First-principles data

Crystal & Space group & Theory & Result \\
\hline
NbAgCs$_2$Se$_4$ & Fddd, #70 & r2SCAN+rVV10 & mean electron effective mass 3.30 m_e \\
C7H6Cl2O3S & P-1 & r2SCAN+rVV10 & electrons per atom (filled shells, S 3p) 4.0; band centre from the valence band top (filled shells, S 3p) -2.20 eV; electrons per atom (filled shells, Cl 3p) 5.1; band centre from the valence band top (filled shells, Cl 3p) -3.40 eV \\
NaYbNiWO6 & P21 & r2SCAN+U & formation energy -2.4 eV/atom \\
V$_2$NbTlO$_8$ & Pnma, #62 & r²SCAN & electron density of states mass 5.3 m_e; effective density of conduction states at 300 K 3e+20 per cm³; distance to the next conduction band 0.00 eV; hole mass 13 m_e; hole density of states mass 15 m_e; effective density of valence states at 300 K 1.5e+21 per cm³ \\
AlPtRh$_6$ & C2/m, #12 & r²SCAN & formation energy -0.3 eV/atom \\
InSbS$_4$ & Imma, #74 & HSE & calculated band gap 0.9 eV \\
In3GaN4 & Cm & r²SCAN & bulk over shear modulus 2.30; longitudinal sound speed 5.92 km/s; transverse sound speed 3.11 km/s; mean sound speed 3.48 km/s; Debye temperature 425 K; minimum lattice thermal conductivity 1.1 W/(m K) \\
HfAc$_2$Rb$_2$Se$_6$ & C2/m, #12 & r2SCAN+rVV10 & field gradient Vzz (Rb) -3.55 ×10²¹ V/m²; field gradient's asymmetry (Rb) 0.33; quadrupole coupling size (Rb) 11.5 MHz; highest NQR line (Rb) 5.83 MHz; field gradient Vzz (Ac) 13.9 ×10²¹ V/m²; field gradient's asymmetry (Ac) 0.10 \\
Al$_{12}$Pd$_7$Ba$_2$ & P$\bar{6}$, #174 & r²SCAN & unscreened plasma energy of free electrons 3.21 eV; least unscreened plasma energy over polarisations 2.05 eV; lowest plasmon 12.97 eV; plasmonic quality −ε1/ε2 at 633 nm 0.23; sunlight absorbed by an opaque piece 40 %; daylight through a 10 nm film 29 % \\
K$_2$Mo$_2$O$_5$(C$_2$O$_4$)$_2$·2H$_2$O & P2$_1$/c, #14 & HSE & calculated band gap 4.2 eV \\
Pt$_6$Ba$_2$GeSi & C2/m, #12 & r²SCAN & calculated band gap with spin-orbit coupling 0.00 eV \\
SnCsI$_3$ & P4/mbm, #127 & r2SCAN+rVV10 shifted to the HSE06 gap & refractive index at long wavelengths 2.68; electronic permittivity 7.19; refractive index at 589 nm 3.06; birefringence at long wavelengths 0.248; birefringence at 589 nm 0.022; onset of direct absorption at 1 per μm 0.87 eV \\
Pd$_2$AgO$_4$ & Fd$\bar{3}$m, #227 & r²SCAN & bulk modulus 150 GPa \\
Tl2AuBr4 & P4/mmm & r2SCAN+rVV10 & nearest neighbours (Au–Br) 2.57 Å; nearest neighbours (Tl–Br) 3.38 Å \\
Zn$_2$MgP$_2$ & P$\bar{3}$m1, #164 & r2SCAN+SOC & valence spin splitting 0.00 meV; valence spin splitting coefficient α 0.00 eV Å; conduction spin splitting 0.00 meV; conduction spin splitting coefficient α 0.00 eV Å \\
Zr5Sn3P & P63/mcm & r²SCAN & states at Fermi level with spin-orbit coupling 0.43 per eV per atom \\
monoclinic Na2CaPbCl8 & P2/m, monoclinic & HSE & calculated least direct gap 1.86 eV; calculated band gap with spin-orbit coupling 1.83 eV; calculated least direct gap with spin-orbit coupling 1.89 eV \\
ZnPd$_3$ & I4/mmm, #139 & r²SCAN & reflectance (450 nm) 61 %; reflectance (550 nm) 64 %; reflectance (633 nm) 66 %; reflectance (650 nm) 67 % \\
CsRbCdGe & Amm2 & r2SCAN+SOC & valence spin splitting 0.00 meV; valence spin splitting coefficient α 0.08 eV Å; conduction spin splitting 0.00 meV; conduction spin splitting coefficient α 0.16 eV Å \\
Hf$_3$NiS$_6$ & R$\bar{3}$, #148 & r²SCAN & field gradient Vzz (Ni) 1.14 ×10²¹ V/m²; field gradient's asymmetry (Ni) 0.34; quadrupole coupling size (Ni) 4.45 MHz; highest NQR line (Ni) 2.27 MHz; field gradient Vzz (S) 3.72 ×10²¹ V/m²; field gradient's asymmetry (S) 0.38 \\
Zn$_2$LaGe$_2$ & P4/nmm, #129 & r²SCAN & plasma frequency 4.81 eV; rms Fermi velocity 8.85 ×10⁵ m/s; resistivity times mean free path 20.4 ×10⁻¹⁶ Ω m²; lowest plasma frequency 1.54 eV; highest plasma frequency 5.79 eV; resistivity times mean free path along best axis 14.3 ×10⁻¹⁶ Ω m² \\
Np$_3$PtRb$_2$O$_{12}$ & R$\bar{3}$m, #166 & r²SCAN & hole mass (in the ab plane) 2.1 m_e; hole mass (along c) 3.4 m_e \\
USr$_2$O$_2$N$_2$ & I4/mmm, #139 & r²SCAN & r2SCAN gap without the coupling 1.27 eV \\
Nb6C5O & C2/m & r²SCAN & electrons per atom (filled shells, Nb 4d) 3.5; band centre from the Fermi level (filled shells, Nb 4d) -4.10 eV; electrons per atom (filled shells, C 2p) 3.2; band centre from the Fermi level (filled shells, C 2p) -4.68 eV; electrons per atom (filled shells, O 2p) 5.0; band centre from the Fermi level (filled shells, O 2p) -5.98 eV \\